DFT results

orthorhombic V3Rh5 in #38, neutral Rh vacancy defect (site 2 of 3), 32 atoms/cell by r²SCAN => spin polarisation near the Fermi level 7.59 %, largest spin moment on one atom 1.417 μB
tetragonal Pb3SnSe4(1 1 0) slab in #123, t_film = 12.1 Å by r²SCAN => ionization potential 4.40 eV
monoclinic TaNb2W8(0 0 1) slab in #12, t_film = 6.9 Å by HSE => theoretical band gap 0.00 eV
rhombohedral HgCrF6 in #148, neutral Cr vacancy defect, 32 atoms/cell by r²SCAN => mean outward shift of the defect site's first shell of neighbours 0.417 Å, largest shift of a host atom 0.446 Å
monoclinic NaO2Br in #14, neutral O vacancy defect (4-fold site), 32 atoms/cell by DD-r2SCANH => theoretical widest gap near the Fermi level 5.034 eV, theoretical gap between filled and empty levels 5.034 eV
MgY2ScC in P4/mmm, neutral Mg vacancy, 40-atom cell, from the pure elements by HSE (remark: doubtful: it includes the strain energy of another functional's geometry) => formation energy 1.48 eV
tetragonal hafnium germanate (HfGeO4) in #113 by TASK => theoretical band gap 4.33 eV
orthorhombic HfPtGe in #62 by r2SCAN+rVV10 => volume 16.6 Å³/atom